compound, symmetry, theory, bulk modulus K [GPa]
hexagonal Zr3TeSe2, P-6m2, r²SCAN, 116
rhombohedral MgTi4O3, R-3m, r²SCAN, 190
trigonal CaGe3Si4, P-3m1, r²SCAN, 75
cubic Co3Ir, Pm-3m, r²SCAN, 226
SnGeSb2Te2, P3m1, r2SCAN+rVV10, 33
rhombohedral Sc5Zr3N8, R-3m, r²SCAN, 231
trigonal ScMg7N2, P-3m1, r²SCAN, 60
tetragonal In4GaPb5, P4/mmm, PBEsol, 47
Dy2AlVO6, P21/c, r2SCAN+U, 212
orthorhombic AgCuHgZnBr6, P222_1, r2SCAN+rVV10, 19
monoclinic Fe2Pt2O7, P2_1/c, r2SCAN+U, 215
orthorhombic BeScAlSnO6, Pna2_1, r²SCAN, 170